r2SCAN on HSE06 geometries run on 4H-SiC, oxygen–phosphorus complex (O_C–P_Si), 4H polytype, charge +2, spin 1/2, on the hexagonal site of C and the quasi-cubic site of Si, about Cs symmetry, nucleus: Si with 4 C at 1.87 to 1.92 Å, 3.09 Å from the atom with the most spin, mean of 2 alike (remark: the isotropic part lacks core polarization) finished: ²⁹Si isotropic hyperfine coupling constant = -12.8 MHz, A_dip(²⁹Si) (A∥ = A_iso + 2A_dip) = -1.09 MHz
DD-PBE0 on HSE06 geometries run on Si, vacancy–lithium complex (V_Si–Li_i), charge +1, spin 1, about Cs symmetry, nucleus: Si with 3 Si at 2.35 to 2.36 Å, 3.97 Å from the atom with the most spin (remark: rough, as it's sensitive to the k-mesh; the isotropic part lacks core polarization) finished: ²⁹Si isotropic hyperfine coupling constant = 3.84 MHz, A_dip(²⁹Si) (A∥ = A_iso + 2A_dip) = 4.97 MHz
PBEsol on HSE06 geometries run on sinoite (Si2N2O), phosphorus–hydrogen complex (P_Si–H_i), charge -1, spin 1/2, about C1 symmetry, nucleus: Si with 3 N at 1.64 to 1.75 Å and 1 O at 1.65 Å, 4.1 Å from the atom with the most spin (remark: this charge is never the stable one; the isotropic part lacks core polarization) finished: ²⁹Si isotropic hyperfine coupling constant = -9.51 MHz, A_dip(²⁹Si) (A∥ = A_iso + 2A_dip) = -1.25 MHz
r2SCAN on HSE06 geometries run on β-Si3N4, antimony substituting for nitrogen (Sb_N), charge +1, spin 1/2, on the N site with 3 Si at a mean 1.74 Å, about Cs symmetry, nucleus: Si with 4 N at 1.68 to 1.96 Å, 2.61 Å from the atom with the most spin (remark: this charge is never the stable one; the isotropic part lacks core polarization) finished: ²⁹Si isotropic hyperfine coupling constant = -11.8 MHz, A_dip(²⁹Si) (A∥ = A_iso + 2A_dip) = -12.3 MHz